{"formula": "ScCp3 adsorbed on Al/Sc-terminated Al3Sc(111) precovered with 3.4 C2H5 per nm²", "case": "2.03 nm² cell", "xc": "optB88-vdW//rev-vdW-DF2", "remark": "the same calculation in rev-vdW-DF2 missed its lab check on clean surfaces; the layer rearranges into a higher form than its reference, and a lower one may exist", "ΔE_ads (negative for stable adsorption) [eV]": -1.14, "E_ads − E_ads(clean surface), positive if weaker [eV]": 0.37}